Computed values

* monoclinic Hg4S2SeTe in C2/m, no. 12: PET-OMat-S (machine-learned potential) (remark: without LO-TO splitting) top zone-centre optical mode 171 cm^-1
* trigonal ZrPt2S4Te2 in P3m1, no. 156: vdW-DF3-opt2 electronic DOS in a window of about ±0.2 eV centered on the Fermi energy 0.242 states/eV per atom